Calculations on the reaction Ga-O + NH3 → Ga-NH2 + H-O of one molecule with one Ga-O bond in amorphous InGaZnO4 (at one 2 Å bond picked for a low transition state, with the attacked Ga bonded to 5 O, and the leaving O to 2 Ga and 2 In at angles of 93°, 100° and 121° to the bond, in the product) with r2SCAN+rVV10 (remark: a learned potential made the glass; other bonds change too; the attacked bond doesn't fully break) yield a Bader charge of the attacked Ga of 1.95 e, a Bader charge of the leaving O of -1.30 e, a Bader charge of the molecule's N of -1.39 e and a Bader charge of the transferred H of 0.62 e.